Li₃YSc₂S₃Te₃ (No. 157) ((10-10)-plane biaxial strain: +1.6%, cell clamped out of plane) was studied in DFT (LDA), where its calculated energy band gap equals 1.05 eV.
Within DFT (LDA), YVS₄ (No. 2) (under an applied pressure of 2 GPa) is found to have a calculated energy band gap of 0.98 eV.
Within DFT-HSE06, Mg₅Se₃Te₂ (No. 44) is found to have a calculated energy band gap of 2.71 eV.
Within DFT-r2SCAN, HfBC (No. 194) is found to have a calculated energy band gap of 0.00 eV.
Within HISS, InSb is found to have a calculated energy band gap of 0.65 eV. In the lab, it shows a band gap of 0.18 eV (zincblende, 298 K).
ZnGaAsO (No. 29) was studied in BLYP, where its calculated energy band gap equals 0.31 eV.
Cs2BaCaZnSe4 (Cm) (+3% biaxial strain in the (010) plane, other dimensions held) was studied in DD-r2SCANH, where its calculated energy band gap equals 3.44 eV.
Li₆Br₂ICl₃ (No. 1) was studied in evGW0@r2SCAN, where its calculated energy band gap equals 7.66 eV.
CaCd₃ZnTe₅ (No. 160) was studied in r2SCAN0, where its calculated energy band gap equals 2.69 eV.
wurtzite CdS (No. 186) (+1% strain applied along the [0001] axis) was studied in DD-r2SCANH, where its calculated energy band gap equals 2.52 eV. In the lab, unstrained CdS (greenockite, P63mc) shows a band gap of 2.4 eV.
LiTlSSe (No. 24) was studied in DFT-HSE06, where its calculated energy band gap equals 1.85 eV.
Within DFT-HSE06, Mo₂PtNi (No. 25) is found to have a calculated energy band gap of 0.00 eV.
Within SCAN+rVV10, In₃Al₂NAs₄ (No. 160) is found to have a calculated energy band gap of 0.00 eV.
Ta₃TiMo₂ (No. 123) was studied in DFT-HSE06, where its calculated energy band gap equals 0.00 eV.
Cs₂Rb₂NaAg₃S₄ (No. 42) was studied in r2SCAN+D3(BJ)-ATM, where its calculated energy band gap equals 1.55 eV.
TaMo₅ (No. 65) was studied in DFT-PBEsol, where its calculated energy band gap equals 0.00 eV.